{"formula": "hexagonal Y10Ge3Te3", "sg": "#189", "xc": "r2SCAN meta-GGA", "(ρλ)_max (worst transport axis) [×10⁻¹⁶ Ω m²]": 41.4, "current spin polarization [%]": 46}
{"formula": "orthorhombic strontium rhodium antimonide (SrRhSb2)", "sg": "#63", "xc": "r2SCAN+rVV10", "(ρλ)_max (worst transport axis) [×10⁻¹⁶ Ω m²]": 43.0}
{"formula": "tetragonal intermetallic MgRh2Zn2", "sg": "#127", "xc": "r2SCAN meta-GGA", "(ρλ)_max (worst transport axis) [×10⁻¹⁶ Ω m²]": 26.9}
{"formula": "Ti9ZnBi2", "sg": "P4/mmm", "xc": "r2SCAN meta-GGA", "(ρλ)_max (worst transport axis) [×10⁻¹⁶ Ω m²]": 46.2}